1. Si (elemental silicon), substitutional hydrogen dopant (HSi), charge state +1, H relaxed off-center, resembling an interstitial–vacancy pair: GGA-PBEsol (remark: from a small supercell, whose images affect the defect strongly) closest H···Si contact distance among Si atoms adjacent to H or to its site before relaxation 1.51 Å, length of each of the 2nd through 4th shortest H–Si contacts, counting neighbors of H and of its unrelaxed position 2.75 Å, H–Si distance (5th to 7th nearest Si among the neighbors of H and of its initial site) 3.13 Å
2. beta-trisilicon tetranitride, hydrogen at an interstitial site (H_i), defect charge of +1: HSE06 hydrogen–silicon separation for the 4th to 6th closest neighbouring silicon atoms 2.45 Å, bond-stretching force constant k between H and its 4th through 6th closest Si atoms 2.2 eV/Å², 3rd to 5th shortest H–N interatomic distance 2.45 Å, k_stretch(H–N) for the 3rd–5th nearest N -0.3 eV/Å²